Simulation summary

| formula | symmetry | system | theory | result |
|---|---|---|---|---|
| ZrCoAs | Pnma | - | r²SCAN | bulk modulus 168 GPa |
| Sn(PO4)(OH)·H2O | P-1 | (001) slab | r²SCAN | surface energy 0.35 J/m2 |